Calculated properties

V_Si near the 4H-SiC/SiO$_{2}$ interface, SiO$_{2}$ on both polar faces, 0.7 Å into the 4H-SiC from interface 1, the Si face, (0001), of 4H-SiC against SiO2, at a site bonded to 3 C + 1 O by HISS (remark: one site in one model; the defect moves or rebonds away from this site; includes a wider rearrangement of the stack; the same calculation in HSE06 missed its lab check) -> U_eff = E(q+1) + E(q−1) − 2E(q) at q = +1 1.31 eV
gas-phase reaction Al(CH3)3 + Si(OH)2(OSiH3)2 → Al(OSi(OH)(OSiH3)2)(CH3)2 + CH4, second reactant: a molecular model of a geminal silanol; surface modeled: silica by r²SCAN-D4//ωB97X-D3(BJ) (remark: not checked against measurements; the new group bends back onto the metal, which a surface may not allow) -> enthalpy change of the reaction at 298 K -184.7 kJ/mol
SiMe3(OMe) adsorbed on amorphous SiO2 with 4.1 F per nm², coverage 0.69 × 10¹⁴ cm⁻², molecular state by ωB97M-V//r²SCAN+rVV10 (remark: not checked against measurements; one small patch, and a learned potential made the glass; the surface is metastable, as it has a lower form) -> adsorption energy (negative if bound) -0.76 eV
low-density amorphous InGaZnO$_{4}$ (4.75 g/cm³), O atom (bonded to 1 In and 2 Ga; 2.76 Å from the defect) at an O vacancy holding one H (charge -1; as H on metal; the missing O was bonded to 1 Ga and 3 Zn; nearest metals Ga at 1.7 Å, Zn at 1.8 Å, Zn at 2.1 Å, Ga at 3.7 Å and In at 3.7 Å) by DFT-r2SCAN (remark: not checked against measurements; a learned potential made the glass; it may ionize in a larger cell; metals trap two of the electrons, and in HSE06 such forms are almost never as stable as charge +1; without the cell's charged background, about 0.2 eV higher per unit of positive charge; with the core hole its sign may differ) -> initial-state ΔBE(O 1s) vs. the O mean in the defect-free film 0.29 eV, O 1s binding energy shift in the initial-state approximation, relative to the same atom without the defect -0.03 eV